Within HSE06, the Si_C defect near the SiO2/4H-SiC interface, polar-face model 3 (3.0 Å inside 4H-SiC from interface 2, where its C face (000-1) meets SiO2, site bonded to 4 Si) (remark: one site in one model; this method missed its lab check) is found to have an E_vert(+1 → 0) − E_V in 4H-SiC of 0.81 eV, a Franck-Condon relaxation energy in charge state 0 after the vertical transition from +1 of 0.42 eV, an E_vert(0 → +1) − E_V in 4H-SiC of 0.05 eV, a Franck-Condon relaxation energy in charge state +1 after the vertical transition from 0 of 0.35 eV and a mass-weighted atomic displacement on charge capture or emission, ΔQ (+1/0) of 1.1 amu^½ Å.

Within r2SCAN+rVV10, the reaction Ga-O + HCl → Ga-Cl + H-O of one molecule with one Ga-O bond in Ga2O3 with an amorphous structure (representative scissile bond of 1.84 Å, attacked Ga center 4-fold coordinated by O, departing O 3-fold by Ga, angled 114° and 114° from that bond) (remark: this method missed its lab check on reaction energies; a learned potential made the glass; other bonds change too; the search is unsure in glasses with a metal; the molecule falls apart with no barrier; the attacked bond doesn't fully break) is found to have an energy of the product minus that of the free molecule plus the empty glass of 0.77 eV.

C on the O site (C_{O}) in ordered Hf0.5Zr0.5O2 (#7) (O site, 1 Hf + 2 Zr neighbours at a mean 2.11 Å, net moment 1 μB at charge +1 and 0 μB at charge 0, metastable form at charge +1) was studied in r²SCAN (remark: one charge is never the lowest (negative U); such values missed their lab check), where its reorganization energy in charge state +1, from the optimized geometry of charge state 0 equals 1.06 eV, its S (q = +1, from the q = 0 geometry) equals 27, its effective vibrational energy ħΩ of the charge +1 state along the +1/0 configuration coordinate equals 33 meV, its reorganization energy in charge state 0, from the optimized geometry of charge state +1 equals 0.99 eV, its S (q = 0, from the q = +1 geometry) equals 26 and its effective vibrational energy ħΩ of the charge 0 state along the +1/0 configuration coordinate equals 31 meV.

Within ωB97X-D3(BJ), gaseous CoFCl(tmeda)⁺ (quintet, cation of: chlorofluoro(tetramethylethylenediamine)cobalt) is found to have a largest chlorine–cobalt–nitrogen bond angle of 111 deg, a min ∠F-Co-N of 102 deg, a largest fluorine–cobalt–nitrogen bond angle of 104 deg and an angle N-Co-N of 88 deg.

An ordered monolayer of the alkene C14H12 (Ge-H* + R-CH=CH2 → Ge-CH2CH2R*, R = biphenyl-4-yl) on H-terminated Ge(100)-(2×1) (one H per dimer atom) (Γ = 3.13 molecules nm⁻², 2/cell) was studied in BEEF-vdW on rev-vdW-DF2 geometries (remark: not checked against measurements), where its per-molecule reaction energy ΔE_r (from the uncoated surface and gaseous reactant, ΔE_r < 0 favorable) equals -1.53 eV.

Within DD-PBE0 on r2SCAN+rVV10 geometries, TiO2 in the rutile structure with 4 V in place of Ti and 1 vacant Ti site for every 16 formula units (most stable configuration found, fully relaxed cell, C2 symmetry) (remark: not checked against measurements) is found to have a calculated electronic band gap of 2.51 eV.

The vacancy–O complex (v_{Al}–O_{i}) in Al2La (#227) was studied in r²SCAN (remark: not checked against measurements), where its defect formation energy relative to the lowest-energy O site at the Al-rich limit where a native defect becomes spontaneous equals 1.87 eV, its defect formation energy relative to the lowest-energy O site at the La-rich limit where a native defect becomes spontaneous equals 0.55 eV and its formation energy relative to the most stable O site, at the midpoint of the chemical potential range equals 1.21 eV.

substitutional W_Ni at the coincidence boundary between NiAl (110) and two graphene sheets (one solute atom per 1.04 nm², matched at 9:20 surface cells, rotated by 30°, graphene strained by 0.8% and -1.2%) was studied in r2SCAN+rVV10 (remark: not checked against measurements; an idealized interface, with no sites tried inside the graphene), where its free-surface segregation energy from a substitutional site in bulk NiAl (negative if bound), solute on the NiAl fracture surface equals -0.08 eV.

Within PBE0-D3(BJ)//ωB97X-D3(BJ), the gas-phase ligand exchange SnHCl3 + BH3 → SnH2Cl2 + BH2Cl (remark: not checked against measurements) is found to have an enthalpy of reaction at 298 K of -24.6 kJ mol⁻¹.

Within r²SCAN, a Ga atom (bonded to 5 O; 3.35 Å from the defect) at interstitial H (charge -1; as H on metal; nearest metals Ga at 1.7 Å, Zn at 1.8 Å, Ga at 2.8 Å, Ga at 3.0 Å and Ga at 3.1 Å) in amorphous 1:4:1 indium-gallium-zinc oxide (remark: such values missed their lab check; a learned potential made the glass; usually not the lowest form at this charge) is found to have a ⁷¹Ga quadrupolar coupling constant C_Q of 17.3 MHz and a quadrupole asymmetry parameter η of 0.74.

Within r2SCAN with semicore states, an O atom (bonded to 2 In and 1 Ga at 1.89 to 2.19 Å) in amorphous 2:3:1 indium-gallium-zinc oxide (melt-quench model no. 6, without defects) (remark: such values missed their lab check; a learned potential made the glass) is found to have a ¹⁷O C_Q of -3.56 MHz.

a single Co adatom at an A step (with a square microfacet) of Rh(111) was studied in transition-state theory on r2SCAN+rVV10 with PBEsol's prefactor (remark: this method missed its lab check on barriers; the slab's magnetism may be an artefact; only a scale, as the barrier is under 3 kT), where its hop frequency per pathway on the terrace at 400 °C equals 3e+11 s⁻¹.

a bilayer of HfSSe (S-Hf-Se from the bottom) on HfSSe (Se-Hf-S from the bottom) in AcB AcB stacking (stacking listed bottom to top, anions in uppercase) was studied in optB86b-vdW (remark: not checked against measurements; sensitive to the choice of valence shells), where its energy relative to AcB CbA stacking equals -24.81 meV per unit cell and its interlayer gap Δz between the interfacial atomic planes equals 2.961 Å.

Within r2SCAN+rVV10//rev-vdW-DF2, the reaction Mo((CH3)3CNH)((CH3)3CN)(NH)* → Mo((CH3)3CNH)((CH3)3CN)N* + H* on Mo/N-terminated β-Mo2N(001) (remark: this method puts whole depositions too far uphill) is found to have a reaction energy relative to isolated adsorbed species, without coadsorbate interactions of -0.15 eV.

Os on Zr's site in monoclinic ZrO2 (P21/c) (charge -1, spin 1/2, about C1 symmetry, nucleus: Os with 6 O at 2.01 to 2.21 Å, part of the defect and with the most spin) was studied in HSE06 (remark: transition-metal guests' couplings missed their lab check; the orbital term is left out, and may be large; the isotropic part lacks core polarization; in a test radical the isotropic part was over 25% off the all-electron value), where its ¹⁸⁹Os hyperfine anisotropy (A_∥ − A_iso)/2 equals -69.8 MHz.

Within B3LYP-D4/C-PCM, the second transition state in the aqueous cleavage of the Si-H bond of SiF3-H by NH2O⁻ (3 further explicit waters, etchant at 1 mol/L, associative path; at this point: Si-O forms) is found to have a Si–H(leaving group) distance of 1.490 Å, a magnitude of the unstable-mode frequency of 57 cm^-1, an incipient Si–O bond length of 2.964 Å and a ∠(incoming group···central atom–leaving group) of 77 deg.